Calculated properties

1. silicon tetrafluoride (SiF4) (I-43m, cubic): r²SCAN+rVV10 shifted to the HSE06 gap long-wavelength limit of the optical refractive index n∞ 1.31, high-frequency dielectric constant ε∞ 1.72, n(589 nm) 1.32, Abbe number 140, E_onset (direct absorption, α = 1/μm) 11.13 eV, calculated onset energy in excess of the band gap Eg 0.82 eV
2. La2Zn4InSi3 (P-4m2, tetragonal): r²SCAN ⟨V_Bader⟩(La) 22.6 Å^3, ⟨V_Bader⟩(Zn) 16.0 Å^3, ⟨V_Bader⟩(In) 21.9 Å^3, ⟨V_Bader⟩(Si) 21.9 Å^3
3. Hf3AsN (Cmcm): r²SCAN orbital-resolved DOS at EF for Hf 5d (eV⁻¹ per Hf atom) 0.37, orbital-resolved DOS at EF for As 4s (eV⁻¹ per As atom) 0.012, orbital-resolved DOS at EF for As 4p (eV⁻¹ per As atom) 0.087, orbital-resolved DOS at EF for N 2p (eV⁻¹ per N atom) 0.059
4. MgSnAsP (I212121, orthorhombic): r²SCAN+rVV10 Mg-site Vzz -0.56 ×10²¹ V/m², quadrupole asymmetry parameter for magnesium 0.22, Mg quadrupolar coupling constant CQ (absolute value) 2.70 MHz, highest zero-field quadrupole resonance frequency of the Mg nuclei 0.804 MHz, Sn-site Vzz -0.82 ×10²¹ V/m², quadrupole asymmetry parameter for tin 0.42
5. NaTl2GaI4 (P2/m, monoclinic): r²SCAN+rVV10 electron effective mass mn* (density of states) 0.34 m0, NC (300 K) 5.1e+18 per cm³, ΔE to next CB 0.13 eV, effective mass of holes 0.34 m0, hole density-of-states effective mass 0.35 m0, valence-band effective DOS at 300 K 5.1e+18 per cm³
6. Ti4ZnGa5 (P4/m): r²SCAN ΔHf -0.5 eV atom⁻¹
7. ordered Ba0.5Sr0.5Ga0.5Al0.5 (Amm2, orthorhombic): r²SCAN D(EF) 0.98 per eV per atom
8. La2TiIr4Ga3 (P-4m2, tetragonal): r²SCAN La-site Vzz 1.36 ×10²¹ V/m², quadrupole asymmetry parameter for lanthanum 0.85, La quadrupolar coupling constant CQ (absolute value) 6.75 MHz, highest zero-field quadrupole resonance frequency of the La nuclei 1.33 MHz, Ti-site Vzz 0.74 ×10²¹ V/m², quadrupole asymmetry parameter for titanium 0.00